DFT results

| Crystal | Space group | System | Theory | Remark | Result |
|---|---|---|---|---|---|
| LaYCr2O6 | R3 | at 5 GPa | LDA+U | - | hole mass (harmonic mean over directions) 3.237 m_e; largest spin moment on one atom 2.805 μB |
| barium hexafluorostannate | R-3 | - | GGA-PBEsol | doubtful | hole mass (harmonic mean over directions) 8.336 m_e |
| COZr2 | Fd-3m | - | RPBE | doubtful: it includes the strain energy of another functional's geometry | formation energy -1.74 eV/atom |
| 1T-titanium diselenide | - | - | vdW-DF-cx | - | lowest optical phonon at the zone centre (negative if imaginary) 136.3 cm⁻¹ |
| ZrGeO4 | P-4m2 | - | r²SCAN | - | calculated band gap 1.45 eV |
| CdHgTe2 | Cm | Cm atomic arrangement with 39% mixed pairs | GGA-PBE | doubtful: it includes the strain energy of another functional's geometry | formation energy -0.29 eV/atom |
| AlB5Sb6 | P3m1 | - | optB88-vdW | - | density of states within about 0.4 eV of the Fermi level 0.072 states/eV per atom |
| zirconium mononitride | P6_3/mmc | initially P63/mmc | GGA-PBEsol | doubtful | mean Fermi velocity 4.724 10⁵ m/s |
| GePt2Si | Pmm2 | - | WC | doubtful: it includes the strain energy of another functional's geometry | formation energy -0.35 eV/atom |
| FeNi3B4 | Cm | - | SevenNet-0 (machine-learned potential) | - | bulk modulus 257 GPa |
| PbSn4Te5 | I4/mmm | - | GGA-PBE | - | formation energy -0.31 eV/atom |
| TaNbP2 | R-3m | - | WC | doubtful | mean Fermi velocity 5.860 10⁵ m/s |